Simulation summary

cubic Ta6PbSn [Pm-3] | PET-OMAD-S (machine-learned potential) | incompressibility 177 GPa